Computed values

With r²SCAN+rVV10, we obtain for neutral Ru(Al) in intermetallic RuCoAl (F-43m, #216) (periodic cell with 24 atoms) an electronic DOS in a window of about ±0.4 eV centered on the Fermi energy of 0.622 states/eV per atom, a spin polarisation near the Fermi level of -26.02 %, a net spin magnetic moment per cell of 21.59 Bohr magnetons and a highest spin magnetic moment among all atomic sites of 2.132 Bohr magnetons.

With DFT (LDA), we obtain for In2SeS (P-6m2) (remark: doubtful: it includes the strain energy of another functional's geometry) a formation energy of -0.51 eV per atom.

Calculations on Hf4TaSe10 (hafnium tantalum selenide) (P-1, #2) with r²SCAN+D3(BJ) yield an electronic DOS in a window of about ±0.4 eV centered on the Fermi energy of 0.263 states/eV per atom.

Calculations on NiPtSi4 (P4/mmm) with DFT (r2SCAN) yield a V/N of 14.5 Å³/atom.